Computed values

| Compound | System | Theory | Remark | net growth per cycle (GPC) of Pt at 200 °C [atoms/nm²] |
|---|---|---|---|---|
| Pt deposition on an Pt(111) substrate by thermal ALD with sequential exposures to PtF₆ and then SiH₄ | doses: 10 Pa for 2 s then 100 Pa for 10 s, with 5 s purges | a mean-field microkinetic model on r2SCAN+rVV10//rev-vdW-DF2 (worse than guessing on published processes) | this model missed its lab check; some by-products' volatility is assumed; saturation is unsure, as dense layers rebuild the surface; no growth of Pt, with solid Pt2Si favoured; that may be false, as this functional puts deposition too far uphill; a gap in growth may be false, as a full layer can jam in the model; the cycles swing, perhaps falsely, and their mean is taken | 0.10 |